Simulation summary

We ran r2SCAN+rVV10 on the reaction La-O + CH3OH → La-OCH3 + H-O of one molecule with one La-O bond in La2O3 (amorphous) (at one 2.36 Å bond picked for a low transition state, with the attacked La bonded to 6 O, and the leaving O to 4 La at angles of 98°, 102° and 103° to the bond, in the product) (remark: a learned potential made the glass; other bonds change too; the molecule falls apart with no barrier; the attacked bond doesn't fully break) and found that its q_Bader(attacked La) is 2.11 e, its partial charge (Bader) on the leaving O is -1.36 e, its Bader charge on the O atom of the molecule is -1.26 e and its Bader charge on the transferred H atom is 0.58 e.